ωB97X-D3(BJ) gives gaseous SO3⁺ (doublet, cation of: sulfur trioxide) a shortest S-O distance (center to ligand) of 1.397 Å, a longest S-O distance (center to ligand) of 1.488 Å, a smallest O-S-O angle of 114 degrees and a largest O-S-O angle of 133 degrees.